With rev-vdW-DF2, we obtain for the band of the O-H stretch of weakly hydrogen-bonded OH bonded to Si (one mode per cell) at the reacting site after the step O-H* + HfCp(NMe2)3 → O-Hf(C5H5)(NMe2)2* + HNMe2 on α-cristobalite SiO2(101) with 4.9 single silanols per nm² (1.6 nm² cell) (remark: the product may have lower forms) a bond length averaged over the stretching bonds of 0.978 Å. With r2SCAN, we obtain for the (11-20) surface of GeTe (space group R3m) (polar rhombohedral structure, 16.8 Å slab, relaxed in the 1×1 cell, cut between atomic planes 2.09 Å apart, with Ge and Te outermost on both sides, for the Ge atom 1.88 Å below the outermost atom) an out-of-plane displacement Δz from the bulk site (positive outward) of 0.20 Å, a lateral atomic relaxation from the bulk-truncated position of 0.21 Å, a Bader charge of 0.44 e and a minimum Ge-Te distance of 2.744 Å. Calculations on one Cl atom replacing one O atom in amorphous In-Ga oxide (In:Ga atomic ratio 1:2) (O site, d(O–Ga) = 1.94, 1.97 Å and d(O–In) = 2.19 Å in the pristine structure, EF = E_CBM, chemical potentials from ½Cl2 and ½O2) with HSE06 (remark: a learned potential made the glass; not checked against measurements; one site in one model) yield an E_form, charge state +1 of 1.33 eV. With transition-state theory with Eckart tunneling on PBE0-D3(BJ)//ωB97X-D3(BJ), we obtain for the gas-phase protolysis Ti(N(CH3)2)4 + CH3OH → Ti(N(CH3)2)3(CH3O) + HN(CH3)2 (remark: the same calculation in ωB97M-V missed its lab check on rates; overstated, as the saddle lies below the reactants) a log10 k_HPL at 100 °C (k in cm³/molecule/s) of -14.7, a log10 k_HPL at 200 °C (k in cm³/molecule/s) of -14.8, a log10 k_HPL at 300 °C (k in cm³/molecule/s) of -14.7 and a log10 k_HPL at 400 °C (k in cm³/molecule/s) of -14.7. Calculations on Mn on C's site in C (space group Fd-3m) with r²SCAN with HSE06 band edges (remark: this method missed its lab check on levels) yield a no-phonon line energy for hole trapping by the defect in charge state -1 of 3.13 eV, an E_rel (h⁺ capture at q = -1) of 0.02 eV and a spectral width of the emission at T = 300 K (h⁺ capture, initial q = -1) of 0.08 eV. Calculations on the gas-phase fragmentation pathway [BiS]⁻ → [S]⁻ + Bi with ωB97M-V//ωB97X-D3(BJ) (remark: not checked against measurements) yield a dissociation energy at 0 K of 2.79 eV. Calculations on N incorporated on the O sublattice in β-gallia (space group C2/m) (charge +2, spin 1/2, on the O site with 3 Ga at a mean 1.91 Å, about C1 symmetry, nucleus: N with 1 O at 1.35 Å and 2 Ga at 1.95 to 2.10 Å, part of the defect and with the most spin) with PBEsol on HSE06 geometries yield a ¹⁴N Fermi contact hyperfine constant of 21.1 MHz, a ¹⁴N anisotropic hyperfine constant b (A∥ = a + 2b) of 32.2 MHz, a ¹⁴N nuclear quadrupole coupling constant of -4.61 MHz and an integrated spin magnetization in the atom's Voronoi volume of 0.625 electrons. With HSE06 on r²SCAN geometries, we obtain for F-43m 3C-SiC with Ge impurities filling 6.25% of the Si sites (N_Ge = 3.0×10²¹ cm⁻³) (without spin-orbit coupling, periodic arrangement of neutral dopant atoms, undoped bulk r2SCAN cell dimensions) (remark: not checked against measurements) a host-core-aligned shift of the valence band maximum (VBM) with doping of 0.015 eV, a band-unfolding weight of the VBM state of 98 %, a Ge contribution to the valence band maximum of 2.5 %, a CBM shift upon doping, with host-core alignment of 0.038 eV, an unfolded spectral weight of the conduction band minimum of 99 % and a Ge character of the CBM of 4.8 %. With HSE06 at r²SCAN's lattice, we obtain for a Zn-on-Ga antisite adjacent to N incorporated on the O sublattice in indium gallium zinc oxide (space group P2/m) (ordered rows of Ga and Zn, defect charge +3, C1 point symmetry) an average N–O bond length over 2 bonds to the defect N of 1.342 Å. Calculations on a pair of neutral Zr and Te atoms in vacuum (lowest electronic state found, unrestricted calculation) with scalar-relativistic LDA (remark: unlike r2SCAN's) yield a N↑ − N↓ at 1.2 Å separation of 0.00, a N↑ − N↓ at 1.6 Å separation of 2, a N↑ − N↓ at 1.8 Å separation of 0.00, a N↑ − N↓ at 2 Å separation of 0.00, a N↑ − N↓ at 2.2 Å separation of 0.00 and a N↑ − N↓ at 2.4 Å separation of 0.00. Calculations on gaseous TaO2F (name: fluorodioxotantalum) with ωB97M-V//ωB97X-D3(BJ) (remark: not checked against measurements) yield a VIE of 10.88 eV, an adiabatic ionization potential of 10.55 eV, an E(neutral) − E(anion) with both at the neutral equilibrium geometry of 2.58 eV, an EA_adiab of 2.69 eV and a vertical detachment energy (VDE) of the anion of 2.89 eV. With r²SCAN+rVV10, we obtain for vacancy-compensated In-doped Pca2₁ ZrO2, In on 6.25% of cation sites and vacancies on 1.56% of O sites (ε_biax = -2%, (001) film, one Zr30In2O63 SQS, monodomain, axes: 1 long, 3 along P (P = 0 in fluorite)) a clamped-ion elastic modulus C33 of 439 GPa. With LAK, we obtain for Au3 K2 (space group Immm) (crystal structure from r²SCAN, cell edges a, b, c in order of increasing length) an average carrier speed at the Fermi level of 10.3 ×10⁵ m/s. Calculations on the reaction O-H* + HfCp(OMe)3 → O-Hf(C5H5)(OMe)2* + MeOH (HfCp(OMe)3 = (cyclopentadienyl)trimethoxohafnium) on wurtzite CoO(0001) with 5.7 bridging OH per nm² (a model of cobalt's native oxide) (1.40 nm² cell) with r²SCAN+rVV10 yield a H–O separation at the saddle point for the bond that forms of 1.18 Å, a Hf–O separation at the saddle point for the bond that forms of 2.17 Å, a dTS(O–H) of the bond cleaved in the reaction of 1.23 Å, a dTS(Hf–O) of the bond cleaved in the reaction of 2.22 Å, a minimum possible magnitude of the transition state's imaginary frequency of 745 1/cm and a zero-point vibrational energy (ZPVE) correction to the transition-state energy vs separated reactants of -0.05 eV. Calculations on an m-HfO2 (-101) slab in vacuum (P21/c, 3 cation layers) (clean slab) with r²SCAN+rVV10 (remark: not checked against measurements; the film left that phase as it relaxed, and what it became depends on the search) yield a surface excess energy per unit area relative to the parent crystal, averaged over both sides of 1.655 J m-2, an energy measured from that of the bulk P21/c monoclinic structure of 1194.2 meV per cation and an absolute vacuum-level difference between the two surfaces of 0.00 eV. Calculations on the ligand transfer F* + Zn(C2H5)2 → C2H5* + ZnF(C2H5), which hands C2H5 to a top Zn atom (originally bonded to 4 F and 1 O) on surface-fluorinated wurtzite ZnO(10-10), θ(F) = 11.9 nm⁻² (1.34 nm² surface cell) with RPBE//r²SCAN+rVV10 (remark: r2SCAN+rVV10 missed its lab check on barriers; other bonds change too; the saddle may be that of another motion; the surface is metastable, as it has a lower form; this method's largest rise lies between other states) yield an ETS relative to the separated reactants of 0.77 eV and an ETS − E_intermediate for the reverse step of -0.02 eV.